1. Cu (111), bare, reaction Ru(C6H6)(chd) → C12H13Ru* + H* (by C-H scission; Ru(C6H6)(chd) = (benzene)(1,3-cyclohexadiene)ruthenium) at a full inhibitor layer of aniline (bound by aniline → C6H6N* + ½ H2; 5.4 per nm²), less one molecule per cell,, 1.48 nm² cell: r²SCAN+rVV10 (remark: an unconfirmed saddle) r‡(C–H) for the reacting atoms 1.94 angstrom, r‡(H–Cu) for the reacting atoms 1.54 angstrom, r‡(C–Cu) for the reacting atoms 1.89 angstrom